DFT results

Cl34La12O [Pm, no. 6]
functional: r²SCAN+U ΔSCF, scaled to measurement
estimated lowest 4f→5d absorption energy of Ce³⁺: 3.58 eV

Cu5Nb4O12 [C2/m, no. 12], neutral point defect V_O, O-rich
functional: r2SCAN
E_f: 4.34 eV

kesterite-type Cu2SiTe4Zn
functional: r2SCAN
bulk modulus B0: 56 GPa

AlCl5Cs2CuF [P21/m, no. 11]
functional: HSE06
calculated lowest direct bandgap: 4.92 eV
calculated electronic band gap Eg with SOC included: 4.83 eV
calculated density: 2.36 g cm⁻³
energy relative to the most stable decomposition products: 25 meV per atom

Hg3Ni [Pm-3m, no. 221]
functional: a learned potential, on a structure that the potential relaxed and DFT didn't
volume of the MLFF-optimized structure without DFT optimization: 17.79 A^3/atom
MLFF formation energy E_form of the MLFF-optimised structure without DFT re-optimisation: 0.132 eV/atom
ML-potential decomposition energy (negative if stable, structure relaxed by the potential and not by DFT): 189 meV per atom

triclinic CuO4W
functional: r2SCAN
net magnetic moment μ: 0.00 μB per atom

Al3As2NaTe2 [P-4m2, no. 115], face: (0 0 1)
functional: r²SCAN+rVV10
remark: with most of the surface rearranged
area fraction of {001} facets in the Wulff shape: 54 %

Ti2TaMoC4 [I-4m2], (100) surface
functional: r2SCAN
specific surface energy: 1.65 J m-2

C5CrTa5W [P4/nmm, no. 129]
functional: r2SCAN
rigidity modulus: 192 GPa
Young's modulus: 465 GPa

BrLa5O3Re2Sb2Si2 [P4/nmm, no. 129]
functional: r²SCAN+rVV10
volume per atom: 21.7 A^3/atom

LaPd3Al2 [P6/mmm]
functional: r2SCAN
net magnetic moment μ: 0.00 μB per atom

Tl3BaCd2Cl3F6 [Cmcm]
functional: HSE06
calculated band gap: 3.34 eV

Al4GaGeRu4 [Pmma, no. 51]
functional: r²SCAN-L
volume per atom: 13.8 A^3/atom

BiAsO4 [P21/c]
functional: r²SCAN+rVV10
stabilisation energy of the self-trapped hole relative to the delocalised hole: 0.42 eV
depth of the hole polaron level: 1.89 eV

TiVC2 [R-3m], (10-14) surface
functional: the study of adsorption in HSE06 (starting from r²SCAN's structures)
HSE06-calculated oxygen adsorption energy ΔE_O: 0.43 eV

Ag8B8GdHg14LiSe32 [P-4, no. 81]
functional: r²SCAN+rVV10
calculated band gap: 0.30 eV

Ag3Al4C2Ta4 [Pm, no. 6], (001) surface
functional: r2SCAN
r2SCAN molecular adsorption energy of H2O: -0.51 eV

F6MgPb [R-3, no. 148]
functional: r2SCAN
calculated density: 5.23 g cm⁻³
energy relative to the most stable decomposition products: -34 meV per atom
cohesive energy of the solid: 3.98 eV/atom

B8 MgTe
functional: r²SCAN+rVV10
calculated density: 4.84 g cm⁻³
cohesive energy of the solid: 3.15 eV/atom
experiment: MgTe (phase not stated): cohesive energy 2.86 eV per atom (heats of formation); MgTe (β, wurtzite, P63mc): density 3.81 g/cm³

AcAl2LaO6 [Fm-3m, no. 225], (211) surface
functional: r2SCAN
specific surface energy: 1.55 J m-2

CaTi(BO3)2 [R-3]
functional: r2SCAN
bulk modulus B0: 132 GPa

face-centered cubic Au, (111) surface
functional: BEEF-vdW, on RPBE's structures
ΔE_COOH* (BEEF-vdW): 0.09 eV
E_ads(COOH) − E_ads(HCOO) (BEEF-vdW): 0.20 eV
ΔE_HCOO* (BEEF-vdW): -0.11 eV

FeO [C2/c]
functional: HSE06
calculated lowest direct bandgap: 2.68 eV
calculated density: 5.82 g cm⁻³
energy relative to the most stable decomposition products: 7 meV per atom
experiment: FeO (wüstite, Fm-3m): density 5.7 g/cm³

Al15AsBeHf7O40 [P1, no. 1]
functional: r²SCAN0
energy relative to the most stable decomposition products: 115 meV per atom